{"formula": "anatase TiO2 with 4 Ge for Ti in 8 formula units", "case": "one quasi-random cell, stress-free, space group P2221, the ideal anatase cell's axes a ≤ b", "xc": "LDA", "remark": "not checked against measurements", "lattice constant a [Å]": 3.696, "lattice constant b [Å]": 3.696, "lattice constant c [Å]": 9.403, "volume per formula unit [Å³]": 32.11}
{"formula": "layered hexagonal Al0.67Sc0.33N co-doped with 2.08 cat% Ca and 2.08 cat% Hf, held flat", "case": "σ = 0, single SQS configuration, Al30Sc16HfCaN48", "xc": "LDA", "remark": "not checked against measurements", "lattice constant a [Å]": 3.430, "lattice constant c [Å]": 4.256}
{"formula": "zinc blende GaN with Yb on 4.17% of the cation sites", "case": "stress-free, one quasi-random Ga46Yb2N48 cell", "xc": "r2SCAN+rVV10", "remark": "not checked against measurements", "lattice constant a [Å]": 4.516}
{"formula": "polar orthorhombic (space group No. 29) ZrO2 co-substituted with La (3.12% of cation sites) and Y (3.12% of cation sites) plus compensating O-site vacancies (1.56% of O sites)", "case": "σ = 0, single SQS configuration, Zr30LaYO63", "xc": "HSE06", "remark": "not checked against measurements", "lattice constant a [Å]": 5.285, "lattice constant b [Å]": 5.075, "lattice constant c [Å]": 5.117}
{"formula": "polar orthorhombic (Pca21) Hf0.5Zr0.5O2 with Lu on 12.5% of the cation sites and Nb on 12.5% of the cation sites", "case": "σ = 0, single SQS configuration, Hf12Zr12Lu4Nb4O64", "xc": "HSE06", "remark": "not checked against measurements", "lattice constant a [Å]": 5.268, "lattice constant b [Å]": 5.050, "lattice constant c [Å]": 5.082}
{"formula": "wurtzite-type AlN with zinc substituted on 33.3% and vanadium on 16.7% of the cation sites", "case": "σ = 0, single SQS configuration, Al24Zn16V8N48", "xc": "HSE06", "remark": "not checked against measurements", "lattice constant a [Å]": 3.174, "lattice constant c [Å]": 5.071}
{"formula": "wurtzite GaN with Sr on 4.17% of the cation sites and Sn on 4.17% of the cation sites", "case": "stress-free, one quasi-random Ga44Sr2Sn2N48 cell", "xc": "GGA-PBEsol", "remark": "not checked against measurements", "lattice constant a [Å]": 3.227, "lattice constant c [Å]": 5.242}
{"formula": "wurtzite AlN with Er on 50% of the cation sites", "case": "stress-free, one quasi-random Al24Er24N48 cell", "xc": "GGA-PBEsol", "remark": "not checked against measurements", "lattice constant a [Å]": 3.488, "lattice constant c [Å]": 5.107}